1. CdHg2Se6Zn3 (Pmm2), neutral Se vacancy (site 4 of 6), 24-atom supercell, elemental reference states: r2SCAN meta-GGA defect formation energy 2.99 eV
2. CaCuBi (P4/nmm), Sb substituting for Bi, 1 in 8: rev-vdW-DF2 D(E) averaged from about 0.4 eV below to about 0.4 eV above EF 0.171 states/eV per atom
3. C5Ge2Si5 (P3m1): optPBE-vdW D(E) averaged from about 0.4 eV below to about 0.4 eV above EF 0.108 states/eV per atom
4. Na3Ca2TaO6 (Fddd), (001) surface, 4.9 Å film: r2SCAN+rVV10 theoretical bandgap energy 2.57 eV
5. ordered PbSe0.8Te0.2 (Immm): r2SCAN meta-GGA formation energy -0.64 eV per atom
6. Al3Co2Ti (P4/mmm), neutral antisite Ti on the Co sublattice, 24-atom supercell, elemental reference states: DFT (PBEsol) defect formation energy 1.89 eV
7. Ag2CaSe4Te (110) (Imma), 11.3-Å-thick slab: HSE06 hybrid DFT theoretical minimum vertical band gap 0.400 eV
8. Br6Cd2Sn (C2/m), Hg atom occupying a Cd lattice site, substituted fraction x = 1/8: HSE06+D3(BJ) theoretical largest energy gap near the Fermi level 2.474 eV, theoretical energy of the lowest unoccupied state relative to the highest occupied state 2.474 eV
9. Zn2PbSiAs4 (Fmm2): r2SCAN meta-GGA lattice parameter along the a axis 8.179 Å, unit cell dimension b 8.187 Å, c-axis length 11.40 Å, density ρ 5.791 g/cm^3, mean nearest-neighbour distance 2.436 Å, average distance from Pb to its 4 nearest neighbors 2.733 Å
10. Fe7Ni6Pt (P4/mmm), Co atom occupying a Fe lattice site (site 1 of 4), 14.3% Co substitution: PBEsol+DMFT largest long-lived d-shell local moment in the paramagnetic state 2.270 Bohr magnetons, maximum instantaneous local moment of a d shell 2.622 Bohr magnetons
11. Y2CoMnO6 (P21/c), (010) surface, 8.3 Å film: r2SCAN meta-GGA mean nearest-neighbour distance 1.959 Å, extent of the slab's atomic coordinates along the surface normal 7.319 Å, shortest interatomic contact 1.837 Å
12. potassium dichloroiodate (KICl2) (P6_3/mmc), Na atom occupying a K lattice site, substituted fraction x = 1/8: HSE06 hybrid DFT theoretical largest energy gap near the Fermi level 3.098 eV, theoretical energy of the lowest unoccupied state relative to the highest occupied state 3.098 eV
13. CoGe4Pd (R-3m), neutral Pd vacancy, 24-atom simulation cell: r2SCAN meta-GGA D(E) averaged from about 0.4 eV below to about 0.4 eV above EF 0.398 states/eV per atom
14. As4Bi4SSe8Te3 (Pm): MACE-MPA-0+D3(BJ) (machine-learned potential) bulk modulus 33 GPa
15. ordered Zr0.5Ti1.5Ge (I4mm), neutral N in an interstitial position, 30-atom simulation cell: WC D(E) averaged from about 0.4 eV below to about 0.4 eV above EF 0.888 states/eV per atom
16. Ti2PdN (R-3m), neutral Ti-on-Pd antisite, 28-atom cell, from the pure elements: DFT (PBEsol) defect formation energy 0.71 eV
17. calcium diselenite (CaSe2O5) (C2/c): r2SCAN+D3(BJ) (remark: doubtful) electron effective mass m* 2.02 mₑ
18. Rh2Pt7 (P-31m): PET-MAD-S 1.6 (machine-learned potential) average volume per atom 15.0 A^3/atom
19. AgCa2 (100) (I4/mmm), 9.2-Å-thick slab: r2SCAN meta-GGA (remark: doubtful) D(E) averaged from about 0.2 eV below to about 0.2 eV above EF 0.829 states/eV per atom
20. CrPPd (10-10) (P-62m), 16.4-Å-thick slab: HSE06 hybrid DFT (remark: doubtful: it includes the strain energy of another functional's geometry) specific surface energy 1.30 J/m2
21. Cu3La3Ni (P-1), Pt atom occupying a Cu lattice site (next to 2 Cu), substituted fraction x = 1/12: r2SCAN meta-GGA D(E) averaged from about 0.4 eV below to about 0.4 eV above EF 0.713 states/eV per atom
22. CuIr2Mg3 (100) (Cmmm), 8.6-Å-thick slab: r2SCAN meta-GGA mean nearest-neighbour distance 2.605 Å, extent of the slab's atomic coordinates along the surface normal 7.647 Å, shortest interatomic contact 2.531 Å
23. Ag2ZnSnS4 (I-42m), As substituting for Sn, 1 in 4: r2SCAN meta-GGA energy of substitution 1.90 eV
24. paraelectric PS3Sn, C atom occupying a P lattice site, substituted fraction x = 1/8: HSE06 hybrid DFT theoretical largest energy gap near the Fermi level 2.147 eV, theoretical energy of the lowest unoccupied state relative to the highest occupied state 0.000 eV
25. Al4CoRh3 (P4/mmm), neutral Al vacancy (8-fold site), 32-atom supercell, elemental reference states: HSE06 hybrid DFT (remark: doubtful: it includes the strain energy of another functional's geometry) defect formation energy 3.19 eV
26. As5BGa2In2 (Cm), neutral antisite In on the As sublattice (site 1 of 5), 50-atom supercell, elemental reference states: r2SCAN+D3(BJ)-ATM (remark: doubtful: it includes the strain energy of another functional's geometry) defect formation energy 1.54 eV
27. manganese disilicide (MnSi2) (I4/mmm): DFT-LDA average volume per atom 11.2 A^3/atom
28. Au3CuIn (110) (P2_1/c), 8.7-Å-thick slab: HSE06 hybrid DFT D(E) averaged from about 0.2 eV below to about 0.2 eV above EF 0.259 states/eV per atom
29. ErMn2Si2 (100) (I4/mmm), 5.7-Å-thick slab: DFT (PBEsol) specific surface energy 2.18 J/m2
30. Mg2Sn4Sr (P-1), Ga atom occupying a Sn lattice site (site 4 of 4), substituted fraction x = 1/16: r2SCAN meta-GGA energy of substitution -0.11 eV
31. Ba4Ta2O9 (P63/m), H substituting for O (5-fold site), 1 in 18: ωB97X theoretical energy of the lowest unoccupied state relative to the highest occupied state 5.593 eV, total magnetization of the cell 1 Bohr magnetons, largest single-site spin moment (m_max) 0.274 Bohr magnetons
32. Ag2Au10La (P-1), Cd atom occupying an Au lattice site (site 5 of 6), substituted fraction x = 1/20: r2SCAN meta-GGA D(E) averaged from about 0.4 eV below to about 0.4 eV above EF 0.304 states/eV per atom